Calculated properties

1. gaseous WI6, name: tungsten hexaiodide: CCSD(T)//ωB97X-D3(BJ) (remark: not checked against measurements; the neutral has a lower form; this method's vertical and adiabatic electronic energies are in an impossible order, so at least one is poor) adiabatic electron affinity (AEA) 4.21 eV
2. gaseous InCpCl, name: chloro(cyclopentadienyl)indium: ωB97M-V//ωB97X-D3(BJ) (remark: not checked against measurements) adiabatic electron affinity (AEA) 3.08 eV
3. gaseous ZrF3(PH3), name: trifluoro(phosphine)zirconium: ωB97M-V//ωB97X-D3(BJ) (remark: not checked against measurements) adiabatic electron affinity (AEA) with the anion as a loose complex of fragments 0.77 eV
4. gaseous Sc(NMe2)2, name: bis(dimethylamido)scandium: ωB97M-V//ωB97X-D3(BJ) (remark: not checked against measurements) adiabatic electron affinity (AEA) 0.62 eV
5. gaseous MgCp(NHtBu), name: (tert-butylamido)(cyclopentadienyl)magnesium: PBE0-D3(BJ)//ωB97X-D3(BJ) (remark: not checked against measurements; the ion is at best metastable) adiabatic electron affinity (AEA) 0.03 eV, negative-ion vertical detachment energy 0.64 eV
6. gaseous Mg(EtCp)(NH2), name: amido(ethylcyclopentadienyl)magnesium: CCSD(T)//ωB97X-D3(BJ) (remark: not checked against measurements; the ion is at best metastable) adiabatic electron affinity (AEA) 0.00 eV, negative-ion vertical detachment energy 0.58 eV
7. gaseous NiCl2(C2H4), name: dichloro(ethylene)nickel: B2GP-PLYP-D3(BJ)//ωB97X-D3(BJ) (remark: not checked against measurements; spin-contaminated; this method's vertical and adiabatic electronic energies are in an impossible order, so at least one is poor) adiabatic electron affinity (AEA) 2.75 eV